{"formula": "YTaN2", "sg": "Pnma", "case": "dilute As solute", "xc": "r2SCAN meta-GGA", "N-site substitutional solution enthalpy of As [eV]": 1.54, "heat of solution of arsenic on the nitrogen sublattice at the solubility limit [eV]": 3.59, "ΔV per As-for-N substitution [Å3]": 15.0}